Computed values

compound & theory & remark & log10 of the forward reaction rate per site in s⁻¹ at unit coverages and 200 °C & log10 of the forward reaction rate per site in s⁻¹ at unit coverages and 300 °C & log10 of the forward reaction rate per site in s⁻¹ at unit coverages and 400 °C & log10 of the site-normalized backward rate constant in s⁻¹ at unit coverages, 300 °C \\
\hline
Al(CH$_3$)$_2$_ads + MoO$_2$Cl$_2$_ads → Al(CH$_3$)$_2$Cl_ads + MoO$_2$Cl_ads over Mo(110) & harmonic transition-state theory on rev-vdW-DF2 & this method missed its lab check on barriers; only an estimate, as no saddle converged & 8.8 & 9.4 & 9.8 & 10.6 \\